SrAg2GaSi (I4mm, tetragonal)
functional: AM05
V/N: 20.4 Å³/atom

Bi2Ge2O7 (C2/m, monoclinic)
functional: MACE-MPA-0 (machine-learned potential)
V/N: 15.5 Å³/atom

V4NiPd (Cmmm, orthorhombic)
functional: SevenNet-l3i5 (machine-learned potential)
Hill shear modulus: 36.16 GPa
isotropic Young's modulus in the Voigt–Reuss–Hill (VRH) scheme: 101.8 GPa
isotropic Poisson ratio (VRH): 0.407
aggregate compressional wave velocity VP: 5.479 km/s
transverse acoustic velocity vT in polycrystalline form: 2.169 km/s
θD from the mean sound velocity: 309.0 K

ordered RbCuTe0.5Se0.5 (Amm2, orthorhombic)
functional: MACE-MPA-0 (machine-learned potential)
lowest ω_opt(Γ) (< 0 if imaginary): 19.08 cm-1